FeNb₂O₆ (001) (C2/m), slab thickness = 17.9 Å by DFT-HSE06 -> average nearest-neighbor distance ⟨dNN⟩ 1.853 Å, separation of the film's two opposite outermost atomic planes 17.86 Å, shortest interatomic distance d_min 1.765 Å
HfZrAsP (R3m) by N12 -> atomic volume 18.0 Å3/atom
Ca₃AsP₂ (P6̄2m), Ca(As)⁰ defect, cell size N_atoms = 36 by DFT (LDA) (remark: doubtful) -> total magnetization of the cell 0.000 μ_B, largest local magnetic moment (spin contribution) 0.000 μ_B
BaY2O4 (Cmcm), neutral O vacancy (next to 3 Y), 28-atom cell by DFT (LDA) (remark: doubtful) -> total magnetization of the cell 0.166 μ_B, largest local magnetic moment (spin contribution) 0.037 μ_B
Zr4NS (I41md), (110) surface, 8.4 Å film by HISS (remark: doubtful: it includes the strain energy of another functional's geometry) -> surface energy σ 2.03 J/m^2
La₂Ni₂Au (110) (Cmmm), slab thickness = 11.3 Å by r2SCAN+rVV10 -> electron work function 2.71 eV
SrTl₂O₂ (R3̄m), 2D slab, 2 layers thick by r2SCAN+D3(BJ) -> conduction band minimum below the vacuum level 2.86 eV
ScAgZrSe4 (Imma), neutral Sc vacancy, 28-atom cell by DFT-r2SCAN -> mean outward relaxation of the nearest neighbours around the defect 0.045 Å, largest displacement of a host atom 0.158 Å
Mg₂ZnN₂ (110) (I4/mmm), slab thickness = 8.8 Å by r2SCAN+D3(BJ)-ATM -> ionization potential (IP) 4.48 eV
In2GaAlP4 (Pm), neutral Al vacancy (site 2 of 2), 32-atom cell, from the pure elements by DFT-HSE06 (remark: doubtful: it includes the strain energy of another functional's geometry) -> E_form 4.32 eV
K₂NaCdF₆ (100) (I4/m), slab thickness = 6.0 Å by DFT-r2SCAN (remark: doubtful: the average over energy may be far from the value at the Fermi level itself, and can even change the other way) -> density of electronic states g(E) within roughly 0.2 eV on either side of the Fermi level 1.189 states/eV per atom
K₂MnCl₄Br₂ (101) (I4/mmm), slab thickness = 11.3 Å by HISS -> conduction band minimum below the vacuum level 5.95 eV
Si₁₁Ge (C2) by GAM -> formation energy per atom 0.26 eV atom⁻¹
CsInBr2 (C2/c), (001) surface, 10.0 Å film by DFT-PBEsol -> average nearest-neighbor distance ⟨dNN⟩ 3.081 Å, separation of the film's two opposite outermost atomic planes 7.151 Å, shortest interatomic distance d_min 2.866 Å
Y₄CS₃ (100) (I4/mmm), slab thickness = 10.8 Å by DFT-HSE06 -> electron work function 2.13 eV
Cu₂ZnGeTe₄ (I4̄2m), Sn(Zn) defect, 1 in every 4 substituted by DFT-r2SCAN (remark: doubtful) -> ΔE_sub 1.51 eV
TiRuP (P-62m) by DFT-PBEsol -> formation energy per atom -1.10 eV atom⁻¹
Pb₃SnS₄ (010) (C2/m), slab thickness = 10.4 Å by DFT-r2SCAN -> surface energy σ 0.48 J/m^2
CsPdO6I (P312) by DFT-HSE06 -> atomic volume 17.5 Å3/atom
SrAl₂Ge₂O₈ (P3̄) by DFT-PBEsol -> theoretical band gap 3.66 eV
MgLaY, slab model of the (100) surface, thickness of about 8 Å, with substitution of the outermost Mg by Zn by MS1 -> density of electronic states g(E) within roughly 0.2 eV on either side of the Fermi level 1.443 states/eV per atom
FeRh₂Co (I4̄m2), V(Co)⁰ defect, cell size N_atoms = 32 by HSE12s (remark: doubtful) -> total magnetization of the cell 56.26 μ_B
BaAg10Zn2 (P-1), neutral H interstitial, 26-atom cell, from the pure elements by rev-vdW-DF2 (remark: doubtful: it includes the strain energy of another functional's geometry) -> E_form 0.25 eV
Rb₂MgFeH₆ (P3̄m1) by MACE-MPA-0+D3(BJ) (machine-learned potential) -> bulk modulus K 27 GPa